Simulation summary

Calculations on tetragonal BaPtCuGe2 (I-4m2, #119) with hybrid DFT (HSE06) (remark: without LO-TO splitting) yield a highest zone-center phonon frequency of 196 cm⁻¹.
Calculations on stannite-type Cu2HgSnS4 (ε_[100] = -1.6%, uniaxial) with DFT (r2SCAN) yield a lattice constant c of 11.00 Å, a density of 5.609 g/cm³, a mean distance to the nearest neighbour of 2.354 Å, a shortest distance from S to its first shell of neighbours of 2.304 Å, a longest distance from S to its first shell of neighbours of 2.567 Å and a mean transverse strain of 0.657 %. Measurements on unstrained Cu2HgSnS4 (tetragonal, I-42m) find a density of 5.56 g/cm³ (directly measured, not X-ray). Measurements on unstrained Cu2HgSnS4 (velikite, stannite type, I-42m) find a = 5.554, c = 10.911 Å.
Calculations on AuNa3 (I4/mmm) with DFT (PBEsol) yield a volume of 23.7 Å³ per atom.
Calculations on tetragonal CaZnGa3 (I-4m2, #119) with DFT (PBEsol) yield a formation energy of -0.40 eV per atom.